## monoclinic Sc6ZnSe5 (C2/m), v_Sc[0] (site 2 of 2), periodic cell with 36 atoms
hybrid DFT (HSE06) results
density of states N(E) averaged over approximately EF ± 0.4 eV: 0.298 states/eV per atom

## tetragonal LaTeSe2O(1 0 1) surface (P4/nmm), 7.9 Å thick layer
DFT (r2SCAN) results
mean nearest-neighbour distance: 2.494 angstrom
vertical distance between the film's topmost and bottommost nuclei: 6.398 angstrom
shortest interatomic distance: 2.203 angstrom

## monoclinic AuAgCuIn3 (C2/m)
hybrid DFT (HSE06) results
density of states N(E) averaged over approximately EF ± 0.4 eV: 0.288 states/eV per atom

## TiAl2 (P63/mmc), (10-10) surface, 8.8 Å film
DFT (PBEsol) results
density of states N(E) averaged over approximately EF ± 0.2 eV: 0.726 states/eV per atom

## monoclinic WTi3Mo2C6(1 0 0) surface (C2/m), 13.7 Å thick layer
r²SCAN+SOC results
density of states N(E) averaged over approximately EF ± 0.2 eV: 0.375 states/eV per atom

## tetragonal Sc4RuZn(1 1 0) surface (P4/mmm), 9.1 Å thick layer
DFT (PBEsol) results
electron work function: 3.65 eV

## monoclinic PdAgF4 (C2/c), S_F (2-fold site), 1/16 substitution
hybrid DFT (HSE06) results
density of states N(E) averaged over approximately EF ± 0.4 eV: 0.220 states/eV per atom

## orthorhombic ScNb2B4(0 1 0) surface (Immm), 8.4 Å thick layer
HISS results
electron work function: 4.29 eV

## tetragonal Y3PdCu2 (P4/mmm), v_Y[0] (next to 4 Cu and 4 Pd), 24-atom supercell, elemental reference states
hybrid DFT (HSE06) results
remark: doubtful: it includes the strain energy of another functional's geometry
formation energy: 2.27 eV

## orthorhombic TaRh2(1 0 0) surface (Cmmm), 3.9 Å thick layer
BEEF-vdW results
remark: doubtful: it includes the strain energy of another functional's geometry
surface energy γ: 2.50 J m⁻²

## cubic IrAsTe (P213), O_As, 1/8 substitution
rSCAN results
remark: doubtful: it includes the strain energy of another functional's geometry
energy of substitution: 1.51 eV

## Zr2TiNbN4 (P4mm), (110) surface, 11.1 Å film
DFT (r2SCAN) results
surface energy γ: 1.35 J m⁻²

## Ti4MnRh3 (P4/mmm), (110) surface, 4.2 Å film
r²SCAN+rVV10 results
density of states N(E) averaged over approximately EF ± 0.2 eV: 0.783 states/eV per atom

## MnFe3PtNi3 (P4mm), (110) surface, 5.5 Å film
DFT (PBEsol) results
net magnetic moment μ: 1.83 Bohr magnetons per atom

## trigonal HfTa3V8 (P3m1), Bi_Ta (next to 4 Ta and 12 V), x_Bi = 16.7%
DFT-LDA results
density of states N(E) averaged over approximately EF ± 0.4 eV: 1.217 states/eV per atom

## orthorhombic Ca3Ag2Zn(1 0 0) surface (Cmmm), 7.7 Å thick layer
DFT (r2SCAN) results
density of states N(E) averaged over approximately EF ± 0.2 eV: 0.852 states/eV per atom

## monoclinic Hf2SnSe6 (C2/m), Se_i[0], periodic cell with 27 atoms
r²SCAN+D3(BJ) results
largest atomic shift in the host crystal: 0.581 angstrom

## monoclinic Pb4SnSe5 (C2/m), v_Se[0] (site 2 of 3), periodic cell with 30 atoms
DFT (r2SCAN) results
average nearest-neighbor outward relaxation at the defect site: -0.105 angstrom
largest atomic shift in the host crystal: 0.116 angstrom

## cubic Mg2VO4 (Fd-3m)
SCAN+rVV10 results
density of states N(E) averaged over approximately EF ± 0.4 eV: 0.363 states/eV per atom
spin polarisation near the Fermi level: 100 %
largest local spin magnetic moment μ_spin: 1.022 μ_B

## MgAl2TiO6 (R3), S substituting for O (site 1 of 2), 1 in 24
hybrid DFT (HSE06) results
lattice parameter a: 4.966 angstrom
unit cell dimension c: 13.47 angstrom
mean dopant–neighbour distance over the 4 closest atoms: 2.239 angstrom
relative variation of the volume per atom: 4.042 %

## HfMoN2 (P-6m2), (11-20) surface, 4.4 Å film
DFT (r2SCAN) results
mean nearest-neighbour distance: 2.099 angstrom
vertical distance between the film's topmost and bottommost nuclei: 2.975 angstrom
shortest interatomic distance: 2.038 angstrom

## orthorhombic Nb2TiVS8 (Cmmm)
DFT (PBEsol) results
E_form: -1.00 eV per atom

## rhombohedral Sc2SbS (R-3m)
SevenNet-l3i5 (machine-learned potential) results
compression modulus: 89 GPa

## tetragonal CrBr2(0 0 1) surface (P42/mnm), 9.4 Å thick layer
HISS results
net magnetic moment μ: 1.33 Bohr magnetons per atom

## rhombohedral ordered Cd0.4Zn0.6O (R-3m), Mn_Zn (site 1 of 2), 1/12 substitution
DFT (r2SCAN) results
remark: doubtful: the moment doesn't fit the electron count, so bands are partly filled on this k-mesh
net magnetic moment of the simulation cell (spin only): 4.834 μ_B
largest local spin magnetic moment μ_spin: 4.258 μ_B

## orthorhombic ordered Sc0.875In0.125N (Pmmm), v_N[0] (site 5 of 5), periodic cell with 32 atoms
DFT (r2SCAN) results
average nearest-neighbor outward relaxation at the defect site: 0.060 angstrom
largest atomic shift in the host crystal: 0.126 angstrom

## tetragonal WMnPd14 (P4/mmm), v_Pd[0] (site 4 of 5), periodic cell with 32 atoms
DFT (PBEsol) results
density of states N(E) averaged over approximately EF ± 0.4 eV: 1.041 states/eV per atom
spin polarisation near the Fermi level: 3.54 %
net magnetic moment of the simulation cell (spin only): 8.301 μ_B
largest local spin magnetic moment μ_spin: 3.824 μ_B

## SrPo (Fm-3m), (001) surface, 10.1 Å film
HSEsol results
calculated band gap Eg: 2.43 eV

## tetragonal YPtAg2 (I4/mmm)
r²SCAN-L results
density of states N(E) averaged over approximately EF ± 0.2 eV: 0.315 states/eV per atom
average band velocity magnitude at EF: 6.287 10⁵ m/s

## HfAuAg, (110) thin film, approximately 8 Å thick, with Cu on the outermost Ag sites
DFT-LDA results
electron work function: 4.33 eV

## trigonal SrCaAg2As2 (P-3m1), As_i[0], 24-atom supercell, elemental reference states
hybrid DFT (HSE06) results
remark: doubtful: it includes the strain energy of another functional's geometry
formation energy: 2.07 eV

## rhombohedral Y8CN3 (R-3m), Hf_Y (next to 3 N), 1/32 substitution
DFT (PBEsol) results
density of states N(E) averaged over approximately EF ± 0.4 eV: 0.803 states/eV per atom